r2SCAN+rVV10 gives a surface Ru atom (bonded to 9 Ru, and to Mo of the adsorbate; 0.1 Å above the adsorbate-free surface's top heavy atom) beside the adsorbed product of the step MoO2Cl2 → MoOCl2* + O* on bare Ru(0001) surface (surface concentration Γ = 0.99 nm⁻²) (remark: the product may have lower forms) a min. Ru-Ru bond distance of 2.63 Å, a longest Ru–Ru bond length of 2.83 Å and a Ru–Mo bond length to the adsorbate of 2.35 Å.